Computed values

At the r²SCAN+rVV10 level, a free-standing (11-20) film of 12 cation layers cut from wurtzite (P63mc) AlN (bare) (remark: not checked against measurements) shows a mean bond length of N bound to 3 cations (at the surface) of 1.81 Å and a mean Bader charge of N bound to 3 cations (at the surface) of -2.34 e.